Calculated properties

Y2ZnGa [Amm2]
functional: r2SCAN
mass density: 5.497 g/cm^3
mean nearest-neighbour (NN) spacing: 2.864 angstrom
unit-cell edge length a: 4.321 angstrom
b-axis lattice constant: 3.906 angstrom
c-axis lattice parameter: 11.20 angstrom
Ga-site bond length averaged over the 2 nearest neighbours: 2.705 angstrom

Ti4RhPd [P4/mmm]
functional: PBEsol
volume per atom: 15.2 Å³/atom